First-principles data

[PET-MAD-S 1.6+D3(BJ) (machine-learned potential)] tetragonal CdZn₂S₃ (space group No. 119), (100) face, 5.9 Å film: surface energy γ = 0.69 J/m^2
[r2SCAN+SOC] TiNbSi4 (space group F222), (110) surface, 6.2 Å film (remark: doubtful: it includes the strain energy of another functional's geometry): surface energy γ = 2.51 J/m^2
[PET-OMAD-S+D3(BJ) (machine-learned potential)] phenacite-type germanium nitride, (0001) face, 6.2 Å film: surface energy γ = 2.34 J/m^2
[PBEsol] MnP-type nickel monosilicide, (100) face, 15.3 Å film: surface energy γ = 2.44 J/m^2
[MACE-MPA-0 (machine-learned potential)] tetragonal ordered Mg₀.₂Zn₀.₈S (space group No. 82), (100) face, 12.8 Å film: surface energy γ = 0.83 J/m^2
[PET-MAD-S 1.6 (machine-learned potential)] tetragonal BaSrBi (space group No. 139), (100) face, 10.2 Å film: surface energy γ = 0.39 J/m^2
[PET-OMAD-S (machine-learned potential)] rhombohedral Ba₂ScTaS₆ (space group No. 148), (11-20) face, 7.1 Å film: surface energy γ = 0.46 J/m^2
[MACE-MPA-0 (machine-learned potential)] h-magnesium oxide (space group No. 194), (0001) face, 10.6 Å film: surface energy γ = 0.76 J/m^2 [measured: MgO (Fm-3m): mean surface energy 1.2 J/m² (298 K)]